Calculated properties

With DFT-PBEsol, we obtain for Pt2NCl (P-4m2, no. 115) (+1.6% biaxial strain in the (001) plane) (remark: without LO-TO splitting) a highest zone-center phonon of 732 cm⁻¹.